Formula & Space group & Case & Theory & Remark & Result \\
\hline
TiN & Fm-3m & randomly placed S atoms on N sites, 2.9 per 100 lattice sites, or 6% of the N sites & PBEsol & - & closest S···S contact 2.79 Å; shortest S–N distance 2.89 Å; shortest S–Ti distance 2.23 Å; closest N···N contact 2.87 Å; shortest N–Ti distance 1.94 Å; closest Ti···Ti contact 2.68 Å \\
TiSi₂ & No. 70 & S randomly substituted for Si, 4% of Si sites, equivalent to 2.9 per 100 total lattice sites & PBEsol & - & closest S···S contact 2.78 Å; shortest S–Ti distance 2.41 Å; shortest S–Si distance 2.40 Å; closest Ti···Ti contact 3.01 Å; shortest Ti–Si distance 2.48 Å; closest Si···Si contact 2.43 Å \\
W & No. 229 & S randomly substituted for W, 6.0 defects per 100 lattice sites & PBEsol & not fully relaxed & closest S···S contact 2.84 Å; shortest S–W distance 2.33 Å; closest W···W contact 2.65 Å \\